compound  case  theory  remark  result
adsorbed layer of B atoms on Ir(100)  1.19 nm² cell  optB88-vdW//rev-vdW-DF2  lies above a mixture of thinner and denser layers in rev-vdW-DF2  E_form per adsorbate (mean, 10.1 nm⁻², reference states BH₃(g), H₂(g)) -1.77 eV
CH₃C overlayer on RuAl(110) with both Al and Ru exposed  1.01 nm² cell  optB88-vdW//rev-vdW-DF2  not checked against measurements  E_form per adsorbate (mean, 1.0 nm⁻², reference states CH₄(g), H₂(g)) 1.02 eV; E_form per adsorbate (mean, 2.0 nm⁻², reference states CH₄(g), H₂(g)) 1.01 eV; E_form per adsorbate (mean, 3.9 nm⁻², reference states CH₄(g), H₂(g)) 1.10 eV; E_form per adsorbate (mean, 5.9 nm⁻², reference states CH₄(g), H₂(g)) 1.27 eV; E_form per adsorbate (mean, 6.9 nm⁻², reference states CH₄(g), H₂(g)) 1.33 eV; E_form per adsorbate (mean, 7.9 nm⁻², reference states CH₄(g), H₂(g)) 1.38 eV
η2-CuAl(001) (Al/Cu-terminated, axes b < c < a) with an adlayer of O atoms  1.23 nm² cell  r²SCAN+rVV10//rev-vdW-DF2  not checked against measurements; the surface itself rearranges; at best metastable in rev-vdW-DF2; may be far too high, as forms that rebuild the surface were set aside  adsorbate formation energy averaged over the layer, 10.6 nm⁻², with the chemical potential set by O₂(g) -3.96 eV
adsorbate layer of N(CH₃)₂ on NiAl(100) with Al termination  1.0 nm² cell  r²SCAN+rVV10//rev-vdW-DF2  not checked against measurements  mean energy of formation per adspecies at a surface density of 1.0 nm⁻², relative to CH₄(g), NH₃(g) and H₂(g) 0.53 eV; mean energy of formation per adspecies at a surface density of 2.0 nm⁻², relative to CH₄(g), NH₃(g) and H₂(g) 0.57 eV; mean energy of formation per adspecies at a surface density of 3.0 nm⁻², relative to CH₄(g), NH₃(g) and H₂(g) 0.62 eV; mean energy of formation per adspecies at a surface density of 4.0 nm⁻², relative to CH₄(g), NH₃(g) and H₂(g) 0.70 eV; mean energy of formation per adspecies at a surface density of 5.0 nm⁻², relative to CH₄(g), NH₃(g) and H₂(g) 0.82 eV; mean energy of formation per adspecies at a surface density of 6.0 nm⁻², relative to CH₄(g), NH₃(g) and H₂(g) 1.30 eV
adlayer of atomic Cu on Al/Cu-terminated θ-CuAl2(101)  1.41 nm² cell  r²SCAN+rVV10//rev-vdW-DF2  not checked against measurements; the surface itself rearranges; may be far too high, as forms that rebuild the surface were set aside  integral formation energy per adsorbate at 8.5 nm⁻², Cu(s) reference -0.05 eV
adsorbed N(CH₃)₂ layer on ZrAl₃(110) (D0₂₃ structure, Al-terminated)  1.47 nm² cell  RPBE//rev-vdW-DF2  not checked against measurements; the surface itself rearranges; may be far too high, as forms that rebuild the surface were set aside  mean energy of formation per adspecies at a surface density of 6.8 nm⁻², relative to CH₄(g), NH₃(g) and H₂(g) 3.17 eV
C/Ni₂Al₃(101̄1) adlayer system with atomic C on the Al termination  1.21 nm² cell  r²SCAN+rVV10//rev-vdW-DF2  not checked against measurements; the surface itself rearranges; lies above a mixture of thinner and denser layers in rev-vdW-DF2  E_form per adsorbate (mean, 5.8 nm⁻², reference states CH₄(g), H₂(g)) 1.96 eV; E_form per adsorbate (mean, 8.3 nm⁻², reference states CH₄(g), H₂(g)) 2.12 eV
SiF(ads) on Rh(100)  1.16 nm² cell  RPBE//rev-vdW-DF2  -  mean energy of formation per adspecies at a surface density of 0.9 nm⁻², relative to HF(g), SiH₄(g) and H₂(g) -3.28 eV; mean energy of formation per adspecies at a surface density of 5.2 nm⁻², relative to HF(g), SiH₄(g) and H₂(g) -3.32 eV; mean energy of formation per adspecies at a surface density of 7.7 nm⁻², relative to HF(g), SiH₄(g) and H₂(g) -3.24 eV; mean energy of formation per adspecies at a surface density of 10.3 nm⁻², relative to HF(g), SiH₄(g) and H₂(g) -2.98 eV; mean energy of formation per adspecies at a surface density of 11.2 nm⁻², relative to HF(g), SiH₄(g) and H₂(g) -2.83 eV; mean energy of formation per adspecies at a surface density of 12.0 nm⁻², relative to HF(g), SiH₄(g) and H₂(g) -2.67 eV